Q: What does DFT (PBEsol) give for KSc2BiO6 in R3 (at 8 GPa)?
A: The lowest optical phonon at the zone centre (negative if imaginary) is 135.7 cm⁻¹, the mean electronic relative permittivity is 5.227 and the long-wavelength refractive index (mean over directions) is 2.286.